Calculated properties

compound	space group	case	functional	remark	result
SiF4 adsorbed on hydroxylated wurtzite ZnO(0001), with 5.6 bridging OH per nm²	-	coverage 0.92 per nm², intact	rev-vdW-DF2//r2SCAN+rVV10	not checked against measurements; the slab has an unscreened polarization field; a bond of the surface opens	adsorption energy, defined as E(adsorbate/surface) − E(surface) − E(free adsorbate) -1.45 eV
glassy GeS$_{2}$	-	one N2 molecule, at one cell's bottleneck, centred 2.5 Å from the nearest atom of the undisturbed glass, closest contact N to S 2.93 Å	transition-state theory on r2SCAN+rVV10	not checked against measurements; a learned potential made the glass; uncertain by an order of magnitude or more; a real film may be far more permeable	common logarithm of that cell's permeation coefficient in mol/(m s Pa) for a dilute gas at 25 °C -23.5; common logarithm of that cell's permeation coefficient in mol/(m s Pa) for a dilute gas at 200 °C -20.2; common logarithm of that cell's permeation coefficient in mol/(m s Pa) for a dilute gas at 400 °C -18.5
bare Ge(100), with buckled dimers (p(2×2))	-	C atom (in C5H5; bonded to H and 2 C; C-C 1.41 to 1.45 Å; one of 2 alike) of the adsorbed product of the step MgCp2 → Mg(C5H5)* + C5H5*, coverage 0.78 per nm²	PBEsol ΔSCF on r2SCAN+rVV10 geometries	its lab check passed, but had no case like this; the product may have lower forms	binding energy E$_{b}$ of the carbon 1s level with respect to the vacuum level of the surface without adsorbates (calibrated to one measured line) 289.32 eV
NH$_{2}$NH adsorbed on Ru(10-15) with a precoverage of 8.9 NH nm⁻²	-	1.35 nm² cell	r2SCAN+rVV10//rev-vdW-DF2	the same calculation in rev-vdW-DF2 missed its lab check on clean surfaces	formation energy (reference species: NH$_{3}$(g), H$_{2}$(g)) 1.19 eV; ΔE$_{ads}$ relative to the clean surface (positive = weaker adsorption) 1.25 eV
NH$_{2}$O⁻-induced Si–Si bond breaking in SiH(OSiH$_{3}$)$_{2}$–SiH$_{3}$ in water (cluster model for native silicon oxide)	-	3 further explicit waters, etchant at 1 mol/L, associative path	ωB97M-V/SMD//B3LYP-D4	this method missed its lab check	Gibbs free energy of activation ΔG‡ at 25 °C for the greatest climb from the reactants or any previously reached minimum 33.3 kJ mol⁻¹; log10(k$_{Eyring}$/s⁻¹) per bond at 25 °C with 1 mol/L etchant 7.0
Sb at the Σ19 (116)[1-10] STGB in bcc Mo	-	most stable site, one solute atom per 0.61 nm²	r2SCAN	-	nearest Mo neighbour distance from the Sb solute 2.71 angstrom; Bader charge on the Sb solute atom -0.45 e; Sb solute Voronoi volume 20.0 Å^3
a-Al$_{2}$O$_{3}$ (7.2 OH/nm²)	-	surface Al atom (bonded to 4 O, and to O of the adsorbate; 1.7 Å below the adsorbate-free surface's top heavy atom) beside intact adsorbed Hf(OtBu)4, coverage 0.45 per nm²	HSE06 ΔSCF on r2SCAN+rVV10 geometries	its lab check passed, but had no case like this; one small patch, and a learned potential made the glass; the surface is metastable, as it has a lower form; partly dissociated, with a bond stretched by over 18%; its calibration, in a metal, may not carry over; a bond of the surface opens	binding energy E$_{b}$ of the aluminum 2p3/2 level with respect to the vacuum level of the surface without adsorbates (calibrated to one measured line) 79.59 eV
fluorinated bixbyite Y2O3(111), with 3.1 F per nm²	-	ligand transfer F* + HCl → Cl* + HF, which hands Cl to a top Y atom (originally bonded to 3 O and 3 F), 1.94 nm² cell	r2SCAN+rVV10	not checked against measurements; the ligand ends on another atom	net reaction energy including product desorption, relative to the separated reactants -0.40 eV
the gas-phase abstraction Cu(P(CH3)3)Cp + CH3 → Cu(P(CH2)(CH3)2)Cp + CH4	-	-	ωB97X-D3(BJ)	-	molar activation entropy from infinitely separated reactants along the doublet reaction path at 1 bar and 298 K -135.7 J/(mol K); zero-point energy of the doublet transition state relative to the separated reactants -2.8 kJ mol⁻¹
3C-SiC	F-43m	Pt on Si's site, in its lowest form at each charge	DD-r2SCAN	the spin is unsure; not checked against measurements	lowest eigenvalue of the elastic dipole tensor in charge state 0 (positive for lattice expansion) 5.2 eV; median of the three elastic dipole tensor eigenvalues for the defect with charge 0 (positive when the crystal tends to expand) 12.1 eV; highest principal component of the elastic dipole tensor, P$_{max}$ (charge state 0, positive for expansion of the host) 12.1 eV
OH-terminated bixbyite In$_{2}$O$_{3}$(111) with a bridging OH density of 3.4 nm⁻²	-	surface O atom (bonded to In, and to Sn of the adsorbate; accepting an H bond from O; 0.7 Å above the adsorbate-free surface's top heavy atom) beside the adsorbed product of the step O-Sn(NMe2)3* + H2O → O-Sn(NMe2)2(OH)* + HNMe2 (earlier: Sn(NMe2)4 binds at O-H and loses NMe2 as HNMe2), coverage 0.56 per nm²	HSE06 ΔSCF on r2SCAN+rVV10 geometries	its lab check passed, but had no case like this; the product may have lower forms	binding energy E$_{b}$ of the oxygen 1s level with respect to the vacuum level of the surface without adsorbates (calibrated to one measured line) 533.65 eV; E$_{B}$(O 1s) − E$_{B}$(substrate O 1s) -0.17 eV
gaseous (CF3CO)2O	-	name: trifluoroacetic anhydride	binary-encounter-Bethe (BEB) theory on G0W0 levels//ωB97X-D3(BJ)	not checked against measurements	electron-impact total ionization cross section (TICS) at 15 eV 0.252 Å²; electron-impact total ionization cross section (TICS) at 20 eV 1.94 Å²; electron-impact total ionization cross section (TICS) at 30 eV 6.78 Å²; electron-impact total ionization cross section (TICS) at 50 eV 12.6 Å²; electron-impact total ionization cross section (TICS) at 70 eV 15.1 Å²; electron-impact total ionization cross section (TICS) at 100 eV 16.4 Å²
reaction 3 MoBr4(g) + SiHCl3(g) + 11/2 H2(g) → Mo3Si(s) + 3/2 Br2(g) + 9 HBr(g) + 3 HCl(g)	-	-	ωB97M(2) with measured sublimation enthalpies and rev-vdW-DF2's formation energy of the solid	the same calculation in ωB97M-V missed its lab check	enthalpy of reaction at 298 K 3.05 eV
amorphous TiSi2O6	-	reaction Si-O + H2O → Si-OH + H-O of one molecule with one Si-O bond, at the bond with the lowest transition state found	r2SCAN on r2SCAN+rVV10 geometries	barely checked against measurements; a learned potential made the glass; probably about 0.2 eV too low, to judge by coupled cluster on molecules; the search is unsure in glasses with a metal; the attacked bond doesn't fully break; includes the molecule's move from another atom, where it may react more easily	barrier to reaction from the molecule's energetically most favourable state beside the bond 0.94 eV
reaction Cu(hfac)(cod)* → Cu(cod)* + hfac* on Al-terminated θ-CuAl2(001) precovered with 1.6 hfac per nm²	-	1.83 nm² cell, cod: 1,5-cyclooctadiene, hfac: hexafluoroacetylacetonate	optB88-vdW//rev-vdW-DF2	the same calculation in rev-vdW-DF2 missed its lab check on clean surfaces' barriers; the barrier may be far too high, as the path may not begin at the reactant's lowest pose; the surface itself rearranges; the layer rearranges into a higher form than its reference, and a lower one may exist	transition-state energy relative to the gas-phase reactant -2.00 eV
2H-MoTe2 (P63/mmc) with Se on 1% of the Te sites (2.6×10²⁰ cm⁻³)	-	bulk layered crystal, periodic array of neutral dopants, at the undoped r2SCAN+rVV10 lattice, no spin-orbit coupling	r2SCAN on r2SCAN+rVV10 geometries	not checked against measurements	ratio of free-carrier concentration in the host bands to dopant concentration 0.00
amorphous indium gallium zinc oxide with an atomic ratio of In:Ga:Zn = 2:3:1	-	Ga atom (bonded to 5 O; 3.05 Å from the defect) at an O vacancy (charge +2; the missing O was bonded to 1 In and 2 Ga; nearest metals Ga at 2.3 Å, Ga at 2.4 Å, In at 2.6 Å, Zn at 2.8 Å and Ga at 3.1 Å)	r2SCAN	not checked against measurements; a learned potential made the glass; includes a lasting rearrangement of the glass; without the cell's charged background, about 0.2 eV higher per unit of positive charge; with the core hole its sign may differ	Ga 1s BE shift (initial state only) vs. mean Ga BE of the defect-free film 0.17 eV; ΔE$_{B}$(Ga 1s, initial state) with respect to the same site in the defect-free cell -0.07 eV
bilayer of GaSe-type Ga2SSe (Se-Ga-Ga-S from the bottom) on ZrS2 in AbC CbbC stacking	-	sites lettered from the bottom, anions in capitals, strained to a common lattice	HSE06-D3(BJ) on r2SCAN+rVV10 geometries	not checked against measurements; sensitive to the layer spacing, which this method didn't relax	energy relative to AbC AccA stacking 106.27 meV per unit cell
SiH$_{3}$CH$_{3}$(ads) → SiH$_{2}$CH$_{3}$(ads) + H(ads) on TiSi$_{2}$(111) (C54 phase, Si termination, Si precoverage 8.8 nm⁻²)	-	1.36 nm² cell	rev-vdW-DF2	this method missed its lab check on clean surfaces' barriers	forward barrier E$_{a}$,fwd, referenced to the adsorbed reactant 0.90 eV; activation energy of the reverse reaction from the separately adsorbed products 1.50 eV; transition-state energy relative to the gas-phase reactant 0.59 eV
monoclinic gallium oxide	-	Li substituting for Ga next to Ti substituting for Ga, charge +1, spin 1, on the Ga site with 4 O at a mean 1.84 Å and the Ga site with 6 O at a mean 2.00 Å, about C1 symmetry, nucleus: Ga with 4 O at 1.82 to 1.89 Å, 1.89 Å from the atom with the most spin	DD-PBE0 on HSE06 geometries	the isotropic part lacks core polarization	⁶⁹Ga isotropic hyperfine coupling -39.1 MHz; dipolar hyperfine coupling T(⁶⁹Ga) (A∥ = A$_{iso}$ + 2T) 0.63 MHz
tellurantimony (antimony telluride)	-	interstitial Ru atom, with the pure elements as reservoirs	HSE06	an unsure finite-size correction; a lower state may be missing; a hybrid suits this metal reservoir poorly; not checked against measurements	equilibrium charge state for a mid-gap Fermi level 1 e
ferroelectric orthorhombic hafnium oxide	-	C substituting for O next to La substituting for Hf, in its lowest form at each charge	r2SCAN	not checked against measurements	trap level E$_{t}$ − E$_{v}$ (0/−) 2.51 eV; shift per unit pressure of the (0/-1) defect level measured from the valence band edge, E$_{T}$ − E$_{V}$ -1 meV/GPa; pressure coefficient of E$_{C}$ − ε(0/-1) 12 meV/GPa
Zr in place of one Co atom 0.9 Å below the Co/Si-terminated CoSi(100) surface	-	Zr relaxes off the site	r2SCAN+rVV10 on rescaled rev-vdW-DF2 geometries	the same calculation in rev-vdW-DF2 missed its lab check on pure metals; the slab may have a lower magnetic state; the clean slab may be magnetic; run without spin, though it may be magnetic; a host atom moved far off its site	Zr_Co defect formation energy (μ_Zr from solid Zr, μ_Co from ferromagnetic bulk Co) -0.36 eV
copper	No. 225	periodically ordered alloy containing 1 La_Cu per 16 Cu lattice sites, neutral Cu15La cell of symmetry Im-3m, in tension along [110], other stresses relaxed	r2SCAN	-	transverse strain along [001] at 6.2% tensile strain -6.8 %; transverse strain along [001] at 7.5% tensile strain -8.4 %